Simulation summary

rev-vdW-DF2 gives SiH4* on hfac-precovered Rh(211) (1.7 hfac/nm²) (1.78 nm² cell, hfac: hexafluoroacetylacetonate) (remark: this method missed its lab check on clean surfaces; an adsorbed state may be short-lived; only a state on top of the layer, and a chemisorbed one may have been missed; it may split as it lands; the layer has a lower arrangement that the search missed) a ΔE_ads (negative for stable adsorption) of -0.28 eV.

vdW-DF2 gives MoO2Cl2 on the bare copper (110) surface (coverage 0.93 per nm², intact) (remark: the same calculation in r2SCAN+rVV10 missed its lab check; partly dissociated, with a bond stretched by over 18%; at best metastable, as a reacted form is lower in r2SCAN+rVV10) a binding energy to the surface (negative if bound) of -1.05 eV.

RPBE//rev-vdW-DF2 gives Cl atom on Ni-terminated δ-Ni2Si(100) with axes b < a < c and a precoverage of 9.6 O atoms nm⁻² (1.05 nm² cell) (remark: the same calculation in rev-vdW-DF2 missed its lab check on clean surfaces; the surface itself rearranges; the layer rearranges into a lower form than its reference; may include a further rebuilding of the surface) a ΔE_ads (negative for stable adsorption) of -2.69 eV and an adsorption energy penalty vs. the clean surface (positive = weaker binding) of 0.39 eV.

r2SCAN+rVV10//rev-vdW-DF2 predicts that Al(CH3CH(CH2)CH3)3 adsorbed on Al/Sc-terminated Al3Sc(111) precovered with 2.5 (Cp) per nm² (2.03 nm² cell) (remark: the same calculation in rev-vdW-DF2 missed its lab check on clean surfaces) has a ΔE_ads (negative for stable adsorption) of -1.11 eV.

r2SCAN+rVV10//rev-vdW-DF2 gives Ni(EtCp)2 adsorbed on Ni/Si-terminated NiSi(111) precovered with 2.6 N(CH3)2 per nm² (1.54 nm² cell) (remark: the same calculation in rev-vdW-DF2 missed its lab check on clean surfaces) a ΔE_ads (negative for stable adsorption) of -1.42 eV and an adsorption energy penalty vs. the clean surface (positive = weaker binding) of 0.61 eV.

rev-vdW-DF2//r2SCAN+rVV10 predicts that hexafluorobutadiene adsorbed on bare GaAs(110) (coverage 0.74 per nm², intact) (remark: the same calculation in r2SCAN+rVV10 missed its lab check) has a binding energy to the surface (negative if bound) of -0.86 eV.

RPBE//rev-vdW-DF2 predicts that adsorbed O2 on Ir(211) with preadsorbed O at 9.1 atoms/nm² (1.09 nm² cell) (remark: the same calculation in rev-vdW-DF2 missed its lab check on clean surfaces; the layer rearranges into a higher form than its reference, and a lower one may exist; the layer has a lower arrangement that the search missed; the search may have missed a lower arrangement of the layer) has a ΔE_ads (negative for stable adsorption) of -0.06 eV.

rev-vdW-DF2//r2SCAN+rVV10 gives GeH4 on C-type (bixbyite) Y2O3(111) after fluorination to 3.1 bridging F per square nanometre (coverage 0.52 per nm², intact) (remark: not checked against measurements) a binding energy to the surface (negative if bound) of -0.40 eV.